Calculated properties

1. α-Al2O3 (R-3c), C on Al's site next to Zr on Al's site, charge -1, spin 1/2, about C1 symmetry, nucleus: O with 1 C at 1.28 Å and 3 Al at 1.90 to 2.23 Å, 1.28 Å from the atom with the most spin: DD-PBE0 on HSE06 geometries (remark: this charge is never the stable one; the sign means little, as η is near 1) eQV_zz/h at the ¹⁷O nucleus -4.25 MHz
2. monoclinic hafnium oxide, lutetium incorporated on the hafnium sublattice neighboring zirconium incorporated on the hafnium sublattice (Lu_Hf–Zr_Hf), charge +1, spin 1, about C1 symmetry, nucleus: O with 3 Hf at 2.04 to 2.17 Å, 2.61 Å from the atom with the most spin: r²SCAN on HSE06 geometries eQV_zz/h at the ¹⁷O nucleus -2.26 MHz, local spin population from Voronoi analysis 0.137 electrons